DFT results

formula, space group, theory, remark, enthalpy of mixing ΔH_mix from the Immm end members Ca4MgS5 and Ca4MgTe5 [meV atom⁻¹]
Ca4MgTe2S3, #44, r²SCAN, doubtful: the cell and its end members may not have kept one structure, 79.35